PBEsol run on cubic NaAg3ZrTe4 in P-43m finished: electron effective mass = 1.00 electron masses
PET-OMat-S (machine-learned potential) run on monoclinic sodium azide finished: volume = 15.1 Å³ per atom